Computed values

PET-MAD-S 1.6 (machine-learned potential) run on MgCd3Te4 (I-42m) finished: mean atomic volume = 34.8 Å³/atom